With PBE, we obtain for HgPtAs2 [No. 160] a ΔHf of 0.1 eV per atom.

Calculations on SnC [No. 186] with PBE yield a volume of 16 Å³/atom.

With rVV10, we obtain for a 2D sheet of GeSb2S2Te2 a lattice parameter a of 4.111 Å, a mean nearest-neighbour distance of 2.834 Å, a geometric thickness (center to center of the outermost atoms) of 10.95 Å, a minimum first-shell coordination distance d_min of Sb of 2.724 Å and a distance from Sb to its farthest first-shell neighbor of 3.205 Å.

With LDA, we obtain for Ge3Ga2Te6 [No. 160] a near-Fermi-level density of states (DOS, window half-width ≈ 0.4 eV) of 0.312 states/eV per atom.

Calculations on Hf2N2O [No. 15] (-2% biaxial strain in the (001) plane) with r²SCAN yield a distance from O to its farthest first-shell neighbor of 2.298 Å and a perpendicular strain ε⊥ along the (001) normal of 1.836 %.

With MACE-MPA-0 (machine-learned potential), we obtain for Hf4ZrN5 [R-3m] a ΔHf of -1.8 eV per atom.

Calculations on Li2VNbO6 [No. 146] with r²SCAN yield a calculated electronic band gap of 3.0 eV.

With r²SCAN, we obtain for Mo2WS9 [No. 164] a volume of 25 Å³/atom.